First-principles data

PBEsol predicts that TiNbN$_2$ (R$\bar{3}$m, No. 166) has a volume per atom of 10 A^3/atom.
PBE predicts that ordered SrHf$_{0.5}$Ti$_{0.5}$O$_3$ (Pmm2, No. 25) (remark: doubtful) has a m$_h$* (harmonic average over directions) of 1.323 m_e.
PBE predicts that ordered PdSi$_{0.25}$Ge$_{0.75}$ (Pm, No. 6) has an E$_{form}$ of -0.5 eV per atom.
B3LYP predicts that ordered Cd$_{0.2}$Mg$_{0.8}$O (I$\bar{4}$m2, No. 119) has a theoretical E$_g$^dir of 3.754 eV.
HSE06@PBE gives ordered Sn$_{0.25}$Ge$_{0.25}$Si$_{0.5}$O$_2$ (Pm, No. 6) (+2% biaxial strain in the (001) plane, other dimensions held) a theoretical E$_g$^dir of 3.668 eV.
PBE gives In$_3$P$_2$As (C222, No. 21) (+0.5% uniaxial strain along [010]) an a-axis lattice constant of 6.024 angstrom, a b of 18.18 angstrom, a unit cell dimension c of 6.027 angstrom, a D$_{calc}$ of 4.844 g/cm^3, an avg. NN distance r$_{NN}$ of 2.601 angstrom and a shortest In–neighbor distance in the first coordination shell of 2.588 angstrom.
PBE predicts that B2 MnPd (remark: doubtful) has a D(E) averaged from about 0.4 eV below to about 0.4 eV above E$_F$ of 0.581 states/eV per atom.
PW91 gives ordered Cd$_{0.5}$Zn$_{0.5}$MnTe$_2$ (R3m, No. 160) (+1.6% uniaxial strain along [11-20]) (remark: doubtful) an average electron effective mass of 0.79 m_e.